{"compound": "am-InGaZnO4", "system": "Ga atom (bonded to 4 O; 3.34 Å from the defect) at an O vacancy (charge +2; the missing O was bonded to 3 In and 1 Zn; nearest metals Zn at 1.7 Å, In at 2.2 Å, In at 2.3 Å, Ga at 3.1 Å and Ga at 3.3 Å)", "method": "DFT (r2SCAN)", "remark": "not checked against measurements; a learned potential made the glass; includes a lasting rearrangement of the glass; without the cell's charged background, about 0.2 eV higher per unit of positive charge; with the core hole its sign may differ", "Ga 1s binding energy shift without final-state effects, relative to the Ga average in the defect-free film [eV]": -0.01, "defect-induced initial-state shift in the Ga 1s binding energy of the same atom [eV]": 0.40}
{"compound": "aminated monoclinic HfO2(001), with 3.8 bridging NH2 and 3.8 bridging OH per nm²", "system": "band of the O-H stretch of hydrogen-bonded OH bonded to two Hf (4 modes per cell), 1.1 nm² cell", "method": "rev-vdW-DF2", "average length of the stretching bonds [Å]": 1.012}
{"compound": "amorphous SiO2 surface with an OH density of 4.1 nm⁻²", "system": "reaction [C2H3O2]* + MoO2Br2 → Br* + [C2H3O2]MoO2Br at a full inhibitor layer of acetic acid (bound by AcOH + OH* → C2H3O2* + H2O; 3.4 per nm²), 1.45 nm² cell, gas at 10 Pa", "method": "transition-state theory on r2SCAN+rVV10", "remark": "not checked against measurements; a higher saddle may lie on the way; an unconfirmed saddle; one patch of a glass that a learned potential made; the by-product is still bonded; the slab has a lower form; with estimated vibrations", "common logarithm of the net per-site reaction rate in s⁻¹ at 250 °C, competition from other reactions ignored": -9.5, "common logarithm of the net per-site reaction rate in s⁻¹ at 400 °C, competition from other reactions ignored": -7.6, "common logarithm of the net per-site reaction rate in s⁻¹ at 550 °C, competition from other reactions ignored": -6.4}
{"compound": "cyclo[C(CHC)CCCHCHCH]* → CCHCHCHC(C)CHC* on Ru(0001)", "method": "rev-vdW-DF2", "transition-state C–C bond length for the bond being broken [Å]": 1.96, "ν_imag of the transition state (magnitude, slab frozen) [cm^-1]": 377, "Q_ads^TS (Bader, net) [e]": -1.22, "ZPE correction to the forward barrier [eV]": -0.10}